crystal & method & result \\
\hline
I4$_1$/amd Sn(100)/Pm$\bar{3}$m SrTiO$_3$(100) & r²SCAN+rVV10 & shortest distance across 2.23 Å; interface dipole 2.40 eV \\
P6$_3$/mmc Mg(0001)/P6$_3$/mmc SrAgP(10$\bar{1}$2), lattice match 2 & r²SCAN+rVV10 & shortest distance across 2.64 Å; interface dipole 0.795 eV \\
F$\bar{4}$3m AlP(110)/Fd$\bar{3}$m C(110) & r²SCAN+rVV10 & shortest distance across 1.82 Å \\
P6$_3$/mmc Ti$_2$InN(0001)/I$\bar{4}$2d AgInSe$_2$(103) & r²SCAN+rVV10 & shortest distance across 2.51 Å; interface dipole -0.422 eV \\
Pnma Co$_2$Si(001)/Pbcn BiVO$_4$(010) & r²SCAN+rVV10 & shortest distance across 1.72 Å; interface dipole -0.701 eV \\
P21/c LaTaO4(100) on R3c BiAlO3(11-20) & r²SCAN+rVV10 & shortest distance across 2.27 Å; interface dipole -2.10 eV \\
I4/mmm Mn$_3$Ga(001)/P6$_3$/mmc MoS$_2$(0001) & r²SCAN+rVV10 & shortest distance across 2.34 Å; interface dipole -0.675 eV \\
Im$\bar{3}$m Ir$_3$Ge$_7$(110)/P3$_1$21 Te(10$\bar{1}$0) & r²SCAN+rVV10 & shortest distance across 2.55 Å; interface dipole 0.284 eV \\
P6$_3$mc CdS(11$\bar{2}$0)/P3$_2$21 SiO$_2$(01$\bar{1}$1) & r²SCAN+rVV10 & shortest distance across 2.08 Å \\
P63/mmc PdTe(10-10) on F-43m BAs(110) & r²SCAN+rVV10 & shortest distance across 2.24 Å; interface dipole -0.172 eV \\
P6$_3$/mmc TiSe(10$\bar{1}$0)/P$\bar{4}$m2 AlGaAs$_2$(100) [zincblende (110)] & r²SCAN+rVV10 & shortest distance across 2.54 Å; interface dipole -0.850 eV \\
Pmmn Ag$_3$Sn(100)/Fm$\bar{3}$m ZrO$_2$(111) & r²SCAN+rVV10 & shortest distance across 2.45 Å; interface dipole 0.322 eV \\
Pm$\bar{3}$m LaB$_6$(111)/R$\bar{3}$c TeO$_3$(10$\bar{1}$1) & r²SCAN+rVV10 & shortest distance across 1.45 Å; interface dipole -3.54 eV \\
P2$_1$/m Nb$_2$Se$_3$(10$\bar{1}$)/Ibam Ba$_2$ZnBi$_2$(010) & r²SCAN+rVV10 & shortest distance across 3.11 Å; interface dipole 1.87 eV \\
R-3c LaCuO3(10-14) on P-4m2 AlInP2(112) [zincblende (110)] & r²SCAN+rVV10 & shortest distance across 1.61 Å; interface dipole 0.755 eV \\
Fm$\bar{3}$m TaC(100)/P4/nmm LaCuOS(001) & r²SCAN+rVV10 & shortest distance across 1.96 Å; interface dipole -0.644 eV \\